First-principles data

formula; theory; local spin moment on Cr [Bohr magnetons]
spinel zinc thiochromite; optB86b-vdW; 2.60